Calculated properties

Crystal	Symmetry	Method	Result
monoclinic NpCCl	C2/m, #12	DFT-HSE06	calculated direct gap Eg^dir 0.52 eV
orthorhombic Sr₃Au₄Sn₄	Immm, #71	DFT-r2SCAN	formation energy per atom -0.66 eV atom⁻¹
triclinic Pd(O₂)F₂	P1̄, #2	r²SCAN+rVV10	elastic modulus c24 -5.6 GPa; elastic modulus c25 -5.2 GPa; elastic modulus c26 5.6 GPa; elastic modulus c34 -9.8 GPa; elastic modulus c35 -9.2 GPa; elastic modulus c36 6.7 GPa
triclinic C₁₆H₁₀BrFO	P1̄, #2	r²SCAN + spin-orbit coupling	VB spin splitting 0.00 meV; valence-band spin-splitting strength αv 0.00 eV Å; conduction-electron spin splitting 0.00 meV; spin-splitting parameter α of the conduction band 0.00 eV Å